Simulation summary

Q: What does DD-PBE0 on HSE06 geometries give for the fluorine–boron complex (FC–BSi) in 4H-CSi (4H polytype, charge +1, spin 1/2, on the hexagonal site of Si and the quasi-cubic site of C, about C1 symmetry, nucleus: Si with 4 C at 1.88 to 1.89 Å, 2.9 Å from the atom with the most spin) (remark: this charge is never the stable one)?
A: The atomic spin population (Voronoi partitioning) is 0.029 electrons.

Task: estimate the HSE06 result for the fluorine–aluminum complex (FO–AlHf) in ordered Hf$_{0.5}$Zr$_{0.5}$O$_2$ in Pc (polar orthorhombic phase, Hf and Zr in alternate (001) planes, charge -1, spin 1/2, on the O site with 2 Hf and 1 Zr at a mean 2.11 Å, about C1 symmetry, nucleus: O with 2 Hf at 2.03 to 2.16 Å and 1 Zr at 2.12 Å, 3.51 Å from the atom with the most spin).
Answer: p contribution to the site's PAW-sphere spin magnetisation 0.015 electrons

Q: What does PBEsol on HSE06 geometries give for cobalt at the lanthanum position (CoLa) in hexagonal La$_2$O$_3$ in P-3m1 (charge +2, spin 3, about Cs symmetry, nucleus: La with 7 O at 2.32 to 2.69 Å, 5.98 Å from the atom with the most spin) (remark: hardly checked against measurements for such a metal; a lower, rearranged state exists; not a gapped ground state in this method; the isotropic part lacks core polarization)?
A: The isotropic part of the ¹³⁹La hyperfine tensor is -3.31 MHz and the axial component T of the ¹³⁹La A-tensor (A∥ = a$_{iso}$ + 2T) is 4.33 MHz.

Task: estimate the r2SCAN result for substitutional sodium (NaC) in cubic diamond (C) (total magnetic moment 3 μB for q = 0 and 2 μB for q = -1) (remark: the spin is unsure; such energies were too low in their lab check).
Answer: vertical emission energy for recombination of a conduction band electron with the defect in charge state 0 1.53 eV, optical ionization energy (vertical) for electron detrapping from charge -1 1.65 eV, classical (Franck-Condon) emission energy for radiative hole capture at charge -1 2.71 eV and optical ionization energy (vertical) for hole detrapping from charge 0 2.83 eV

Task: estimate the PBEsol result for the band of the Ge-H stretch of GeH bonded to Ge and two Si (one mode per cell) at the reacting site after the step GeH4(g) → GeH3* + H* (at two bonded surface atoms (bare Ge and bare Ge)) on otherwise H-covered Si(110) (1.3 nm² cell) (remark: not checked against measurements; the product may have lower forms).
Answer: IR intensity per cell with the field normal to the surface 8.6 km/mol

Task: estimate the PBEsol ΔSCF on HSE06 geometries result for an O atom (bonded to 1 Al at 1.78 Å, 1 Ga at 1.87 Å and 1 In at 2.35 Å; bonded to the added Al; 3.9 Å into the amorphous InGa3Zn2O8 from the interface) at Al on Ga's site (charge 0; 2.1 Å into the amorphous InGa3Zn2O8 from the interface) in a stack of a-Al$_2$O$_3$ on a-InGa$_3$Zn$_2$O$_8$ (remark: atoms' shifts narrowly missed their lab check; one small model of the interface).
Answer: change in the same atom's O 1s binding energy on introducing the defect -0.09 eV, initial-state part of the defect-induced O 1s BE shift (same atom, with vs. without the defect) -0.32 eV and final-state relaxation contribution to the O 1s BE shift vs. the same atom with no defect 0.23 eV

Q: What does PBEsol on r2SCAN geometries give for zinc at the niobium position (ZnNb) in N$_3$Nb$_4$ in I4/mmm (most favorable crystallographically distinct site, rich conditions limited only by the pure elements or spontaneous vacancies, no other intermetallics or compounds included) (remark: not checked against measurements)?
A: The solution energy of Zn under Nb-rich conditions, relative to bulk Zn is 2.43 eV and the solution energy of Zn under N-rich conditions, relative to bulk Zn is 0.39 eV.

Task: estimate the r2SCAN result for Al_Ta at the (10-12) twin boundary of WC-type TaN (solute swapped for a Ta atom 0.2 Å from the plane of the boundary, one per 0.69 nm² of boundary area) (remark: not checked against measurements).
Answer: solute binding energy relative to a substitutional site in bulk TaN, negative if bound -1.35 eV

Task: estimate the r2SCAN+rVV10 result for the reaction Zn-O + H2O → Zn-OH + H-O of one molecule with one Zn-O bond in ZnSnO$_3$ (amorphous) (at one 1.98 Å bond picked for a low product, with the attacked Zn bonded to 5 O, and the leaving O to 2 Zn and 2 Sn at angles of 94°, 102° and 108° to the bond, in the product) (remark: a learned potential made the glass; other bonds change too; the attacked bond doesn't fully break).
Answer: separation between the Zn under attack and the departing O 2.27 Å, d(Zn–O) between the attacked atom and the O from the molecule 2.18 Å, d(O_molecule–H_transferred) 3.23 Å and distance d(O–H) between the leaving and transferred atoms 1.08 Å

Task: estimate the HSE06 result for vanadium at the hafnium position in hafnon (HfO$_4$Si) (charge 0, spin 1/2, about D2d symmetry, nucleus: V with 8 O at 2.05 to 2.17 Å, part of the defect and with the most spin) (remark: transition-metal guests' couplings missed their lab check; the orbital term is left out, and may be large).
Answer: isotropic ⁵¹V hyperfine coupling constant -150 MHz and dipolar ⁵¹V hyperfine coupling T (A∥ = a$_{iso}$ + 2T) -111 MHz

Task: estimate the PBEsol on r2SCAN geometries result for Fe on Al's site in PtAl2 in Fm-3m (remark: not checked against measurements).
Answer: Fe impurity formation energy, referenced to bulk Fe and bulk Al 1.89 eV

Task: estimate the rev-vdW-DF2 result for the elementary step Cu(acac)2(ads) → Cu(CH$_3$C(O)CHC(CH$_2$)O)(acac)(ads) + H(ads) on the Al-terminated (001) surface of θ-CuAl$_2$ precovered with 2.7 C$_2$H$_5$ per nm² (1.83 nm² cell, acac: acetylacetonate) (remark: this method missed its lab check on clean surfaces' barriers; the surface itself rearranges; it may split as it lands).
Answer: barrier height from the adsorbed reactant to the transition state 1.05 eV